DFT results

| formula | space group | theory | remark | elastic constant (C46) [GPa] |
|---|---|---|---|---|
| Ba2PtSi | P21/m | r²SCAN | elastically unstable | 0.8 |